Computed values

With PBEsol, we obtain for a neutral V_Zr center in ZrRuIrAl [F-43m] (32-atom simulation cell, with respect to the elemental phases) a defect formation energy of 5.00 eV.
With optB88-vdW, we obtain for Fe3Co2Pd (110) [P4/mmm] (7.7 Å thick) a work function of 4.67 eV.